DFT results

1. diamond cubic Si, Pt-O pair (Pt_Si–O_i), charge -1, spin 1/2, about Cs symmetry, nucleus: Si with 4 Si at 2.36 to 2.37 Å, 5.92 Å from the atom with the most spin, mean of 2 alike: PBEsol on HSE06 geometries (remark: not a gapped ground state in this method; sensitive to the k-mesh; rough, as it's sensitive to the k-mesh; the isotropic part lacks core polarization) isotropic hyperfine constant a(²⁹Si) -21.3 MHz, axial component b of the ²⁹Si hyperfine tensor (A∥ = a + 2b) -2.65 MHz
2. 4H-SiC (P63mc, no. 186), Ta interstitial, 4H polytype, charge 0, spin 1/2, about C3v symmetry, nucleus: Si with 4 C at 1.78 to 2.01 Å and 1 Ta at 2.25 Å, 2.25 Å from the atom with the most spin, mean of 3 alike: PBEsol on HSE06 geometries (remark: the isotropic part lacks core polarization) isotropic hyperfine constant a(²⁹Si) 5.05 MHz, axial component b of the ²⁹Si hyperfine tensor (A∥ = a + 2b) -1.97 MHz
3. β-Si3N4, Si-H pair (Si_N–H_i), charge +1, spin 1/2, on the N site with 3 Si at a mean 1.74 Å, about Cs symmetry, nucleus: Si with 4 N at 1.68 to 1.97 Å and 1 Si at 2.36 Å, 2.36 Å from the atom with the most spin: PBEsol on HSE06 geometries (remark: this charge is never the stable one; the isotropic part lacks core polarization) isotropic hyperfine constant a(²⁹Si) -5.66 MHz, axial component b of the ²⁹Si hyperfine tensor (A∥ = a + 2b) -12.8 MHz